HSE gives Al on B's site in h-BN in P63/mmc (at the measured lattice, charge -1, spin 1/2, about Cs symmetry, nucleus: B with 3 N at 1.44 to 1.45 Å, 2.53 Å from the atom with the most spin, mean of 2 alike) (remark: this charge is never the stable one; in a test radical the isotropic part was over 25% off the all-electron value) an isotropic ¹¹B hyperfine coupling constant of -0.69 MHz and a dipolar hyperfine coupling T of ¹¹B (A∥ = a_iso + 2T) of 1.43 MHz.